DFT-HSE06 run on AgLiPtSb [F-43m, no. 216] finished: ΔH_f = -0.45 eV atom⁻¹
DFT-r2SCAN run on AlGa2ScN4 [Pmm2, no. 25] finished: ΔH_f = -1.16 eV atom⁻¹
optB88-vdW run on W2Ti [Fd-3m, no. 227] finished: ΔH_f = 0.04 eV atom⁻¹
MACE-MPA-0 (machine-learned potential) run on ilmenite-type sodium manganese trichloride finished: ΔH_f = -1.51 eV atom⁻¹; vs experimental value: formation enthalpy -214.5 kcal/mol (298 K, solution calorimetry)
MACE-MPA-0 (machine-learned potential) run on Al2STe2 [I41md] finished: ΔH_f = -0.60 eV atom⁻¹
DFT-HSE06 run on PdNiInSn [F-43m] (remark: doubtful: it includes the strain energy of another functional's geometry) finished: ΔH_f = -0.36 eV atom⁻¹
DFT-PBEsol run on Hg5SSe3Te [R3m] finished: ΔH_f = -0.18 eV atom⁻¹
DFT-HSE06 run on ZnRu2Sc3 [P4/mmm, no. 123] finished: ΔH_f = -0.68 eV atom⁻¹
DFT-r2SCAN run on In2HgZn3Y6 [I4mm, no. 107] finished: ΔH_f = -0.51 eV atom⁻¹
DFT-r2SCAN run on ordered Ta3Te1.5S0.5 [Amm2, no. 38] (remark: doubtful: it includes the strain energy of another functional's geometry) finished: ΔH_f = -0.38 eV atom⁻¹
LAK run on PtZrGe [P-62m, no. 189] (remark: doubtful: it includes the strain energy of another functional's geometry) finished: ΔH_f = -0.97 eV atom⁻¹
DFT-HSE06 run on SnV4N2O [P-6m2, no. 187] (remark: doubtful: it includes the strain energy of another functional's geometry) finished: ΔH_f = -1.03 eV atom⁻¹
DFT (LDA) run on MgCd2ZnSe4 [P-42m] (remark: doubtful: it includes the strain energy of another functional's geometry) finished: ΔH_f = -0.72 eV atom⁻¹
SCAN+rVV10 run on CoAgS2 [C2/m, no. 12] finished: ΔH_f = -0.50 eV atom⁻¹
DFT-PBEsol run on Cd3ZnHg2Se6 [P1, no. 1] finished: ΔH_f = -0.46 eV atom⁻¹
BEEF-vdW run on VRe [Pm-3m] finished: ΔH_f = -0.36 eV atom⁻¹
TM run on CuLaBaS2Se [Cmcm, no. 63] (remark: doubtful: it includes the strain energy of another functional's geometry) finished: ΔH_f = -1.75 eV atom⁻¹
DFT (LDA) run on SnHf2S4TeSe [Cm, no. 8] (remark: doubtful: it includes the strain energy of another functional's geometry) finished: ΔH_f = -1.09 eV atom⁻¹
RPA@r2SCAN run on InHgPS [R3m, no. 160] finished: ΔH_f = -0.32 eV atom⁻¹
PET-OMAD-S (machine-learned potential) run on LiInCu4 [F-43m] finished: ΔH_f = -0.09 eV atom⁻¹
DFT-PBEsol run on BiMgNa [F-43m, no. 216] finished: ΔH_f = -0.33 eV atom⁻¹
DFT-r2SCAN run on Fe5S4 [I4/m, no. 87] finished: ΔH_f = -0.39 eV atom⁻¹
rVV10 run on Hf2VS3Se3 [P3m1, no. 156] finished: ΔH_f = -1.25 eV atom⁻¹
DFT-r2SCAN run on CaLa2Zn [P4mm] finished: ΔH_f = -0.12 eV atom⁻¹